[RPBE] orthorhombic intermetallic ScNiAl2 (No. 63), (010) slab: E_ads(C) from RPBE = 1.34 eV
[r2SCAN+U+rVV10] Cu5TaO6 (C2/c): net magnetic moment μ = 0.00 Bohr magnetons per atom
[DFT-r2SCAN] monoclinic Nd2AlN3 (neodymium aluminum nitride) (No. 15): G = 78 GPa, Young's modulus E = 199 GPa
[DFT-r2SCAN] orthorhombic Mn2SnO6 (manganese tin oxide) (No. 60): bulk modulus B = 224 GPa
[DFT-r2SCAN] tetragonal KNiP (potassium nickel phosphide) (No. 129): G = 9 GPa, Young's modulus E = 22 GPa
[DFT-r2SCAN] Pb3CdRu4O14 (Pmna), (010) surface: surface energy γ = 1.05 J/m2
[HISS] monoclinic Tl2GeO3 (No. 14): calculated Eg (HISS) = 3.67 eV, calculated difference between the lowest direct and fundamental band gaps (E_dir − Eg) in HISS = 0.23 eV
[G0W0 from r2SCAN] U2B2O8(SeO3) (P-1): calculated G0W0 band gap = 5.20 eV
[DFT-r2SCAN] orthorhombic CdOsO4 (cadmium osmium oxide) (No. 65): D_calc = 8.15 g/cc, decomposition energy (negative if stable) = 44 meV/atom, cohesive energy = 4.57 eV per atom
[r2SCAN+rVV10] rhombohedral TlAcS2 (thallium actinium sulfide) (No. 166), (0001) slab: surface energy γ = 0.27 J/m2
[DFT-r2SCAN] orthorhombic intermetallic Nb4PtZn2 (No. 65): volume = 16.3 A^3/atom
[r2SCAN+rVV10] monoclinic PrCuS2 (praseodymium copper sulfide) (No. 14): D_calc = 5.57 g/cc, decomposition energy (negative if stable) = -34 meV/atom
[DFT-r2SCAN] cubic Cu3WO6 (copper tungsten oxide) (No. 205): E_f = -1.36 eV per atom
[DFT-r2SCAN] cubic TlCu4Au3O12 (thallium copper gold oxide) (No. 204): calculated Eg^dir = 0.41 eV
[DFT-r2SCAN] Ga4Si3P3N13 (P-43n): E_f = -0.78 eV per atom
[DFT-PBEsol] ScTi5N3 (C2/m), (001) surface: surface energy γ = 1.98 J/m2
[DFT-r2SCAN] orthorhombic WNiB2 (tungsten nickel boride) (No. 63): D_calc = 12.11 g/cc, decomposition energy (negative if stable) = 117 meV/atom, cohesive energy = 6.50 eV per atom, density of states at the Fermi energy = 0.29 per eV per atom
[DFT-r2SCAN] cubic Sc6Ti6Ta4C15 (scandium titanium tantalum carbide) (No. 229): E_f = -0.85 eV per atom
[r2SCAN+rVV10] triclinic (H3O)8NiSn3Cl24·32H2O (No. 2): net magnetic moment μ = 0.00 Bohr magnetons per atom
[RPBE] hexagonal intermetallic RuZn3 (No. 194), (0001) slab (remark: on (0001), nearest to Ru): dissociative adsorption barrier of gas-phase H2 (RPBE) = 0.10 eV, RPBE transition-state energy for H2 dissociation = 0.10 eV, RPBE energy of H2 fragments coadsorbed on neighboring sites = -0.63 eV
[the study of a defect (r2SCAN, against HSE06's band edges)] Cu2GaAlS4 (I-4), P on S's site: defect formation energy for a midgap Fermi level, minimized over the allowed atomic chemical potentials = 0.68 eV
[r2SCANh] Mg3Sb2 (P-3m1): net magnetic moment μ = 0.00 Bohr magnetons per atom
[r2SCAN+rVV10] In3Te2Se2 (C2/m), (201) surface: vacuum work function = 4.45 eV
[DFT-r2SCAN] monoclinic Zr4As2O13 (No. 5), (201) slab: surface energy γ = 0.72 J/m2
[DFT-r2SCAN] TiTa2CN2 (P63/mmc), (10-12) surface: surface energy γ = 2.57 J/m2
[DFT-r2SCAN] tetragonal Li4Zn3S5 (lithium zinc sulfide) (No. 115): D_calc = 3.07 g/cc, decomposition energy (negative if stable) = 26 meV/atom, cohesive energy = 3.35 eV per atom
[DFT-r2SCAN] ReCo (P-6m2): E_f = 0.18 eV per atom
[an optimally tuned hybrid with spin-orbit coupling] pyrochlore Hg2Nb2O7: calculated energy band gap = 1.96 eV [lab value: band gap = 1.8 eV]
[DFT-r2SCAN] orthorhombic Ni3IrPt6B (nickel iridium platinum boride) (No. 63), (010) slab, slab: large: NH3 adsorption energy (r2SCAN) = -1.42 eV
[r2SCAN+rVV10] cubic B4AsP3 (No. 215), (310) slab: ionization potential (IP) = 5.70 eV
[RPBE] hexagonal intermetallic Y3Ru4Al12 (No. 194), (10-10) slab (remark: on the YAl2 side of (10−10), next to Ru and Y): dissociative adsorption barrier of gas-phase N2 (RPBE) = 0.59 eV, DFT-RPBE N2 dissociation barrier relative to the adsorbed molecule = 1.29 eV, RPBE transition-state energy for N2 dissociation = 0.59 eV
[r2SCAN+rVV10] orthorhombic Cs2HgCd2Te4 (cesium mercury cadmium telluride) (No. 72), (001) slab (remark: may be polar): surface energy γ = 0.65 J/m2